DFT results

HSE06 predicts that the (112̄0) 9R-ZnS surface (t_film = 7.6 Å) has an ionization energy of 6.88 eV. As measured, ZnS (phase not stated) has an ionisation energy of 7.5 eV (photothreshold).
MEAM (force field) gives the (101̄1) hcp Zr surface (t_film = 4.9 Å) (remark: doubtful: the cells may differ in a second way, such as a distortion that only some of them made, so their differences needn't come from the stated change) a surface energy of 2.62 J/m2. In the lab, Zr (α (hcp), P63/mmc) shows a mean surface energy of 1.9 J/m².
AM05 predicts that Pd6GeSi2 (P3) has a density of states within about 0.4 eV of the Fermi level of 0.227 states/eV per atom.
MACE-MPA-0 (machine-learned potential) predicts that La4ZrSi2O12 (R-3) has a bulk modulus of 166 GPa.
PBE predicts that the (11-20) surface of PbSnSeTe (R3m) (8.9 Å film) has an electron affinity of 3.80 eV.
rVV10+SOC gives InSbSeTe2 (R3m) (remark: doubtful: it includes the strain energy of another functional's geometry) a formation energy of -0.21 eV/atom.
r²SCAN gives the (101̄0) TiK₂F₆ surface (P3̄m1) (t_film = 19.8 Å) a surface energy of 0.25 J/m2.
PBEsol predicts that Al substituting for Co (site 7 of 7) in Rh2Co7Ag3 (P3m1) (14.3% Al) has a lattice constant a of 2.666 Å, a lattice constant c of 25.27 Å, a mean distance from the doped site to its 12 nearest neighbours of 2.669 Å and a change in volume per atom of 2.455 %.
r2SCAN+D3(BJ) predicts that a neutral Mo vacancy (site 1 of 2) in WMo3Se8 (P-6m2) (36-atom cell, from the pure elements) has a formation energy of 5.73 eV.
PBE predicts that the (10-10) surface of CrFeTe2 (P-3m1) (13.9 Å film) has a net magnetic moment of 1.07 μB/atom.
LDA predicts that a neutral Cu-on-Al antisite defect (Cu_Al) in Al₂CoCu (P4/mmm) (periodic cell with 32 atoms) has a density of states within about 0.4 eV of the Fermi level of 0.446 states/eV per atom.
r²SCAN predicts that Si₂GeN₄ (P2₁/m) has a calculated widest gap near the Fermi level of 4.044 eV and a calculated gap between filled and empty levels of 4.044 eV.